{"compound": "clean (110) surface of molybdenum in comparison with amorphous HfO₂ bearing 6.7 OH per square nanometer", "system": "initial uptake of trimethylgallium with no inhibitor, P_prec = 10 Pa", "method": "transition-state theory on optB88-vdW//r²SCAN+rVV10 (no better than guessing on published processes)", "remark": "r2SCAN+rVV10 missed its lab check on sticking probabilities; first steps on ideal surfaces, not a film's selectivity; one patch of a glass that a learned potential made; this approach missed its lab check on selectivity; uptake on Mo(110) may be too high", "log10 of the uptake rate on Mo(110) over that on HfO2 (150 °C)": 0.2, "log10 of the uptake rate on Mo(110) over that on HfO2 (250 °C)": 1.0, "log10 of the uptake rate on Mo(110) over that on HfO2 (350 °C)": 1.8}